Computed values

| Formula | Space group | System | Functional | Density of states within about 0.4 eV of the Fermi level [states/eV per atom] |
|---|---|---|---|---|
| Al$_{6}$Ru | Cmcm | mercury-for-aluminum substitution (site 3 of 3), 1 out of 24 | PBEsol | 0.278 |